Calculated properties

gaseous AlMe(NH3)⁺, doublet, cation of: ammine(methyl)aluminium
functional: ωB97X-D3(BJ)
Al–C distance: 1.939 Å
Al–N distance: 2.042 Å
θ_C-Al-N: 107 °

intermediate of the gas-phase ligand exchange Pt(MeCp)(CH3)3 + AlH3 → PtH(CH3)3 + AlH2(MeCp), singlet, both breaking and forming bonds present
functional: ωB97X-D3(BJ)
d(Al–C) for the bond formed by the reaction: 2.18 Å
Mayer bond order of the Al–C bond formed in the reaction: 1.40

gaseous Al(iPr)2⁺, singlet, cation of: diisopropylaluminium
functional: ωB97X-D3(BJ)
center–ligand internuclear distance R(Al–C): 1.936 Å
C–Al–C angle: 177 °

the transition state of the gas-phase ligand exchange Rh(CH2CHCHCH2)Cp + AlH3 → RhH(CH2CHCHCH2) + AlH2Cp, singlet path, step 1 of 2
functional: ωB97X-D3(BJ)
d(Al–C) for the bond formed by the reaction: 2.27 Å
Mayer bond order of the Al–C bond formed in the reaction: 0.48

transition state of the gas-phase ligand exchange WH2Cp2 + AlCl3 → WH2CpCl + AlCpCl2, singlet pathway, elementary step 1 of 2
functional: ωB97X-D3(BJ)
d(Al–C) for the bond formed by the reaction: 2.00 Å
Mayer bond order of the Al–C bond formed in the reaction: 0.78

gaseous AlMe2(hfac), hfac: hexafluoroacetylacetonato
functional: PBE0-D3(BJ)
r(Al-C) between the central atom and the ligand: 1.945 Å
r(Al-O) between the central atom and the ligand: 1.876 Å
intrinsic atomic orbital (IAO) charge of the central Al atom: 1.24 e
QTAIM charge on the central Al: 2.41 e

TS of the ligand exchange AlH(CH$_3$)$_2$(g) + SiH$_2$I$_2$(g) → AlH(CH$_3$)I(g) + SiH$_2$ICH$_3$(g), singlet reaction channel
functional: ωB97X-D3(BJ)
breaking Al–C bond length: 2.11 Å
MBO of the breaking Al–C bond: 0.55
breaking Si–I bond length: 2.66 Å
MBO of the breaking Si–I bond: 0.72
Al-I distance (forming bond): 2.60 Å
BO_Mayer(Al–I) of the forming bond: 0.65

gas-phase ligand exchange Ir(EtCp)(cod) + Al(CH3)3 → Ir(CH3)(cod) + Al(EtCp)(CH3)2, cod: 1,5-cyclooctadiene
functional: ωB97X-D3(BJ)
length of the newly formed Al–C bond in the second product: 2.25 Å
Al–C Mayer bond order in the second product (new bond): 1.87
Hirshfeld charge of the aluminum atom in the second product: 0.48 e